[r2SCAN meta-GGA] low-density non-crystalline InGaZnO₄ (mass density 5.53 g/cm³), Ga atom (bonded to 4 O at 1.80 to 1.86 Å), defect-free, quenched sample 1 (remark: such values missed their lab check; a learned potential made the glass): ⁷¹Ga quadrupole coupling constant (C_Q) = -16.9 MHz, quadrupolar asymmetry = 0.82